DFT results

Formula  Space group  Functional  Formation energy [eV/atom]
Ir₃Mg₂Ge  P6₃/mmc, no. 194  r2SCAN  -0.40
Sb₁₆O₂₃  P4̄2₁m, no. 113  r2SCAN  -1.36
In₃Se₂Cl₅  R3, no. 146  r2SCAN+rVV10  -1.19
SnPd₂  P6₃/mmc, no. 194  PBE  -0.50
BiPb₃LiO₅  Cm, no. 8  HSE06  -1.10
Ag2ZrBr6  R-3  r2SCAN+D4  -1.09
LaPtSi  P-6m2  r2SCAN+rVV10  -1.20
YbB₂  P6/mmm, no. 191  r2SCAN  -0.49
TaCa₂N₃  C2/m, no. 12  LDA  -1.60
Ga₆Pt₂Pd  P3̄m1, no. 164  PBEsol  -0.53
Nb7B6C3  Cmmm  r2SCAN  -0.77
Ni₃La₂  Cmce, no. 64  r2SCAN  -0.27